Simulation summary

Calculations on LaYNi2O5 (Pm) with DFT-PBEsol yield a transverse speed of sound in a polycrystal of 3.060 km/s and an elastic Debye temperature of 445.5 K.
With DFT (LDA), we obtain for the YMoN3(110) surface (P2_1/m) (film thickness 6.0 Å) a theoretical band gap of 1.54 eV.
With hybrid DFT (HSE06), we obtain for the (010) surface of BaScCuTe3 (P21/m) (8.5 Å film) a theoretical smallest direct gap of 2.071 eV.
With hybrid DFT (HSE06), we obtain for Hf_Yb (3-fold site) in Yb5Cu2Cd (Fmmm) (site fraction 1/20) (remark: doubtful: it includes the strain energy of another functional's geometry) a substitution energy of 1.59 eV.
Calculations on neutral V_Se in a sheet of Ta5Se2 (28-atom supercell) with DFT (r2SCAN) yield a height between the outermost atoms of 8.926 Å, a mean outward shift of the defect site's first shell of neighbours of -0.030 Å and a largest shift of a host atom of 0.090 Å.
With DFT-PBEsol, we obtain for the KAg3Te2(110) surface (C2/m) (film thickness 8.6 Å) a theoretical band gap of 0.82 eV.
Calculations on Rh substituting for Si in MgCu2SiSe4 (Pmn21) (1 in 4) with r2SCAN+D3(BJ) (remark: doubtful: it includes the strain energy of another functional's geometry) yield a substitution energy of 1.91 eV.
With HISS, we obtain for the Mg5ZnGa6(001) surface (Immm) (film thickness 19.0 Å) a density of states within about 0.2 eV of the Fermi level of 0.321 states/eV per atom.